rev-vdW-DF2 predicts that an ordered monolayer of the carboxylic acid C8H8O2 (R-COOH → RCOO* + ½ H2, R = benzyl) on bare TiN(100) (3.74 molecules per nm², 1 per cell) (remark: this kind of calculation missed its lab check) has a height of the monolayer's topmost atom above that of the uncoated surface, excluding hydrogen atoms of 7.0 Å.
rev-vdW-DF2 gives an ordered monolayer of the sulfonic acid C12H26O3S (R-SO3H → RSO3* + H*, R = dodecyl, H* on a surface anion) on bare tetragonal SrTiO3(001), SrO-ended (3.3 molecules per nm², 1 per cell) (remark: this kind of calculation missed its lab check) a height of the monolayer's topmost atom above that of the uncoated surface, excluding hydrogen atoms of 11.8 Å.
rev-vdW-DF2 predicts that an ordered monolayer of the phosphonic acid C18H39O3P (R-PO(OH)2 → RPO3* + H2, R = octadecyl) on clean Pt(111) single-crystal surface (4.28 molecules per nm², 2 per cell) (remark: this kind of calculation missed its lab check) has a height of the monolayer's topmost atom above that of the uncoated surface, excluding hydrogen atoms of 20.1 Å.
rev-vdW-DF2 gives an ordered monolayer of the thiol C8H18S (R-SH → RS* + ½ H2, R = octyl) on clean Al(111) single-crystal surface (4.15 molecules per nm², 2 per cell) (remark: this kind of calculation missed its lab check) a height of the monolayer's topmost atom above that of the uncoated surface, excluding hydrogen atoms of 9.9 Å.
rev-vdW-DF2 predicts that an ordered monolayer of the carboxylic acid C3H6O2 (R-COOH → RCOO* + ½ H2, R = ethyl) on clean Ta(110) single-crystal surface (3.72 molecules per nm², 2 per cell) (remark: this kind of calculation missed its lab check; a carboxylate has bent over, and binds through its carbon too) has a height of the monolayer's topmost atom above that of the uncoated surface, excluding hydrogen atoms of 3.6 Å.
rev-vdW-DF2 predicts that an ordered monolayer of the carboxylic acid C9H18O2 (R-COOH → RCOO* + ½ H2, R = octyl) on clean Ir(111) single-crystal surface (3.93 molecules per nm², 1 per cell) (remark: this kind of calculation missed its lab check) has a height of the monolayer's topmost atom above that of the uncoated surface, excluding hydrogen atoms of 10.0 Å.
rev-vdW-DF2 gives an ordered monolayer of the amine C8H19N (R-NH2 → RNH2*, R = octyl) on unfunctionalized ZrN(100) (3.82 molecules per nm², 2 per cell) (remark: this kind of calculation missed its lab check) a height of the monolayer's topmost atom above that of the uncoated surface, excluding hydrogen atoms of 8.9 Å.
rev-vdW-DF2 predicts that an ordered monolayer of the sulfonic acid C8H18O3S (R-SO3H → RSO3* + H*, R = octyl, H* on a surface anion) on bare wurtzite ZnO(10-10) (2.98 molecules per nm², 1 per cell) (remark: this kind of calculation missed its lab check) has a height of the monolayer's topmost atom above that of the uncoated surface, excluding hydrogen atoms of 8.7 Å.
rev-vdW-DF2 gives an ordered monolayer of the phosphonic acid C6H6F9O3P (R-PO(OH)2 → RPO3H* + ½ H2, R = 1H,1H,2H,2H-perfluorohexyl) on bare Cu(100) (3.16 molecules per nm², 1 per cell) (remark: this kind of calculation missed its lab check) a height of the monolayer's topmost atom above that of the uncoated surface, excluding hydrogen atoms of 9.6 Å.
rev-vdW-DF2 predicts that an ordered monolayer of the carboxylic acid C11H5F17O2 (R-COOH → RCOO* + H*, R = 1H,1H,2H,2H-perfluorodecyl, H* on a surface anion) on bare rutile GeO2(110) (3.74 molecules per nm², 2 per cell) (remark: this kind of calculation missed its lab check; sensitive to the slab's thickness) has a height of the monolayer's topmost atom above that of the uncoated surface, excluding hydrogen atoms of 14.8 Å.